Computed values

As2CaCo (P4/nmm), at 6 gigapascals by PET-OMat-S (machine-learned potential) → mean atomic volume 17.8 Å^3/atom
LaO2TeY (I4mm), biaxially strained by -2.4% in the (001) plane by hybrid DFT (HSE06) → theoretical bandgap energy 2.24 eV
BiC3LuN6 (R3), +2% biaxial strain in (0001), no Poisson relaxation by WC → theoretical bandgap energy 2.90 eV
litharge (OPb), under uniaxial strain of +2% in the [100] direction, other dimensions fixed by r2SCAN+rVV10 → E(ε) − E(0) 1.817 meV/atom, stress along the uniaxial loading direction (positive for tension) 1.444 GPa
Cu2Y2Zn (P4/mbm) by hybrid DFT (HSE06) → theoretical bandgap energy 0.00 eV
Ti6GeSb (Pm-3) by DFT (PBEsol) → νH 0.340, polycrystalline P-wave velocity 5.622 km/s, polycrystalline shear wave velocity 2.768 km/s, Debye characteristic temperature from elastic data 365.1 K
Ba3WO6 (Fm-3m) by HSE06@PBE → theoretical bandgap energy 4.39 eV
AlInS2 (Cm) by DFT (PBEsol) → mean atomic volume 23.4 Å^3/atom